CHgSc3 [No. 221]; r²SCAN; density: 6.25 g/cm³; energy above competing phases: -64 meV/atom; cohesive energy: 4.70 eV/atom; states at Fermi level: 0.79 per eV per atom
La<sub>3</sub>O<sub>4</sub>Br [No. 123]; r²SCAN; density: 5.79 g/cm³; energy above competing phases: 33 meV/atom; cohesive energy: 6.58 eV/atom
RhBO<sub>3</sub> [No. 15]; r²SCAN; density: 5.93 g/cm³; energy above competing phases: 179 meV/atom; cohesive energy: 5.61 eV/atom
LiC2O2 [I-4]; r²SCAN; density: 2.02 g/cm³; energy above competing phases: 356 meV/atom; cohesive energy: 5.56 eV/atom
Y2MgTlPb2 [Immm]; r²SCAN; density: 8.33 g/cm³; energy above competing phases: 22 meV/atom; states at Fermi level: 0.38 per eV per atom
TmOI [P4/nmm]; optB86b-vdW; density: 7.59 g/cm³; energy above competing phases: -119 meV/atom
HfHgS<sub>3</sub> [No. 12]; r2SCAN+rVV10; density: 6.73 g/cm³; energy above competing phases: 135 meV/atom; cohesive energy: 4.38 eV/atom
IrBaRbH<sub>6</sub> [No. 216]; r²SCAN; density: 5.15 g/cm³; energy above competing phases: -35 meV/atom; cohesive energy: 3.28 eV/atom
NaUO<sub>3</sub> (sodium uranate(V)) [No. 62]; r²SCAN; density: 7.29 g/cm³; energy above competing phases: -57 meV/atom; cohesive energy: 6.15 eV/atom; vs expt.: density 7.2 g/cm³ (orthorhombic CaTiO3 type, X-ray density, X-ray powder diffraction)
PtBi<sub>2</sub> (platinum dibismuthide) [No. 225]; GGA-PBEsol; density: 13.16 g/cm³; states at Fermi level: 0.38 per eV per atom; vs expt.: PtBi2 (pyrite, Pa-3): density 13.526 g/cm³ (298 K)
InMgLi<sub>2</sub> [No. 216]; r²SCAN; density: 3.24 g/cm³; energy above competing phases: -17 meV/atom; cohesive energy: 2.11 eV/atom; states at Fermi level: 0.28 per eV per atom
K2Ta2O5 [P4/mmm]; r²SCAN; density: 6.82 g/cm³; cohesive energy: 6.12 eV/atom; states at Fermi level: 0.253 per eV per atom
Ca<sub>2</sub>SiO<sub>4</sub> (dicalcium silicate) [No. 33], non-spin-polarized; r²SCAN; density: 3.17 g/cm³; cohesive energy: 6.19 eV/atom; vs expt.: Ca2SiO4 (α'L, Pna21): density 3.14 g/cm³
zircon-type NbBO<sub>4</sub>; r2SCAN+rVV10; density: 5.26 g/cm³; energy above competing phases: -73 meV/atom; cohesive energy: 6.94 eV/atom; vs expt.: density 5.27 g/cm³ (zircon type, X-ray density)
GaLiSi<sub>2</sub>N<sub>4</sub> [No. 7]; r2SCAN+rVV10; density: 3.98 g/cm³; energy above competing phases: 0 meV/atom; cohesive energy: 5.39 eV/atom
Nb<sub>5</sub>Si<sub>3</sub> (pentaniobium trisilicide) [No. 140]; r²SCAN; density: 7.07 g/cm³; energy above competing phases: -61 meV/atom; cohesive energy: 6.51 eV/atom; states at Fermi level: 0.37 per eV per atom; vs expt.: density 7.13 g/cm³ (α, X-ray)
Pd<sub>3</sub>Ac [No. 166]; r²SCAN; density: 11.30 g/cm³; energy above competing phases: 2 meV/atom; cohesive energy: 4.71 eV/atom; states at Fermi level: 0.40 per eV per atom
Ba<sub>4</sub>ZnP<sub>3</sub>O<sub>12</sub> [No. 164]; r²SCAN; density: 5.13 g/cm³; energy above competing phases: 48 meV/atom; cohesive energy: 5.61 eV/atom
GeOs<sub>2</sub>AsS<sub>2</sub> [No. 8]; r²SCAN; density: 10.02 g/cm³; cohesive energy: 5.15 eV/atom
HfPdAu2 [Pmmn]; r²SCAN; density: 16.41 g/cm³; energy above competing phases: -13 meV/atom; cohesive energy: 4.98 eV/atom; states at Fermi level: 0.35 per eV per atom
KNaO [P4/nmm]; r²SCAN; density: 2.67 g/cm³; energy above competing phases: 2 meV/atom; cohesive energy: 2.85 eV/atom
CrYF<sub>6</sub> [No. 148]; r2SCAN+U; density: 4.96 g/cm³
Cs4AuBi3 [P21]; r2SCAN+rVV10; density: 5.94 g/cm³; energy above competing phases: 34 meV/atom; cohesive energy: 2.33 eV/atom
demicheleite-(Br) (bismuth sulfobromide); r2SCAN+rVV10; density: 6.50 g/cm³; energy above competing phases: -41 meV/atom; cohesive energy: 3.02 eV/atom; vs expt.: density 6.83 g/cm³ (298 K, X-ray)